First-principles data

Sc3InS(201) surface [Pnma]
functional: RPBE
remark: on the In side of (201), next to Sc
RPBE activation energy for H2* dissociation: 0.10 eV
DFT-RPBE transition state energy for dissociative chemisorption of H2: -0.11 eV
RPBE energy of H2 fragments coadsorbed on neighboring sites: -1.33 eV

Zr5CuSb3(10-10) surface [P63/mcm]
functional: RPBE
remark: on (10−10), next to Zr
RPBE activation energy for H2* dissociation: 0.10 eV
DFT-RPBE transition state energy for dissociative chemisorption of H2: -0.04 eV
RPBE energy of H2 fragments coadsorbed on neighboring sites: -0.84 eV

hexagonal ZrO(10-11) surface [P-62m]
functional: RPBE
remark: on (10−11), next to Zr
RPBE activation energy for H2* dissociation: 0.05 eV
DFT-RPBE transition state energy for dissociative chemisorption of H2: -0.24 eV
RPBE energy of H2 fragments coadsorbed on neighboring sites: -1.47 eV

Sc5Rh4Si10 [P4/mbm], (110) surface
functional: RPBE
remark: on (110), next to Sc
RPBE activation energy for H2* dissociation: 0.14 eV
DFT-RPBE transition state energy for dissociative chemisorption of H2: -0.01 eV